Computed values

Cd4SSe3 in Amm2, point defect S(i)^{0}, 32-atom simulation cell, with respect to the elemental phases by DFT-LDA (remark: doubtful: it includes the strain energy of another functional's geometry) → formation energy 0.8 eV
InAl2B2As5 in Cm, (010) facet, t_film = 5.6 Å by HISS (remark: doubtful: it includes the strain energy of another functional's geometry) → surface energy 0.8 J/m2